crystal	symmetry	method	theoretical smallest direct gap [eV]
tetragonal MgAg2SiTe4	I-42m, No. 121	AM05	0.612
monoclinic Ba2ZnHgO4	P2/m, No. 10	M06	4.600